We ran PET-MAD-S 1.6 (machine-learned potential) on the (11-20) surface of delafossite PdCoO2 in R-3m (8.6 Å film) and found that its γ_surf is 1.96 J/m^2.